DFT results

Compound & System & Theory & Result \\
\hline
intermediate complex in the ligand exchange WHF₅ + AlH₃ → WH₂F₄ + AlH₂F in the gas phase & on the singlet surface, new bonds made with the old ones still present & ωB97X-D3(BJ) & interatomic distance R(W-F) for the bond cleaved during the reaction 2.12 Å; Mayer bond order for the tungsten–fluorine bond that undergoes cleavage in the reaction 0.39; interatomic distance R(Al-H) for the bond cleaved during the reaction 1.82 Å; Mayer bond order for the aluminum–hydrogen bond that undergoes cleavage in the reaction 0.27; W-H internuclear distance for the bond formed in going from reactants to products 1.79 Å; Mayer bond order (MBO) of the W–H bond created during the reaction 0.62 \\
the product complex of the gas-phase ligand exchange WOF4 + GeH4 → WH(O)F3 + GeH3F & singlet & ωB97X-D3(BJ) & interatomic distance R(W-F) for the bond cleaved during the reaction 2.37 Å; Mayer bond order for the tungsten–fluorine bond that undergoes cleavage in the reaction 0.17; interatomic distance R(Ge-H) for the bond cleaved during the reaction 3.83 Å; Mayer bond order for the germanium–hydrogen bond that undergoes cleavage in the reaction 0.00; W-H internuclear distance for the bond formed in going from reactants to products 1.72 Å; Mayer bond order (MBO) of the W–H bond created during the reaction 0.94 \\
transition state for the gas-phase ligand-exchange reaction WO(CH₃)₃F + Al(CH₃)₃ → WO(CH₃)₄ + Al(CH₃)₂F & singlet pathway, elementary step 2 of 2 & ωB97X-D3(BJ) & interatomic distance R(W-F) for the bond cleaved during the reaction 3.40 Å; Mayer bond order for the tungsten–fluorine bond that undergoes cleavage in the reaction 0.04; interatomic distance R(Al-C) for the bond cleaved during the reaction 2.77 Å; Mayer bond order for the aluminum–carbon bond that undergoes cleavage in the reaction 0.15; W-C internuclear distance for the bond formed in going from reactants to products 2.17 Å; Mayer bond order (MBO) of the W–C bond created during the reaction 0.95 \\